* clean GaAs (110), reaction SbH3(g) → SbH2* + H* (dissociative adsorption; SbH2 goes to the Ga atom and H to the As atom) at two bonded surface atoms (bare Ga and bare As), A = 1.35 nm² per surface cell: r2SCAN+rVV10 transition-state interatomic distance of the Sb–Ga bond made in the reaction 2.81 Å, transition-state interatomic distance of the H–As bond made in the reaction 1.89 Å, d(Sb–H) at the TS (bond cleaved) 2.22 Å, lower bound on ν_imag at the transition state 556 1/cm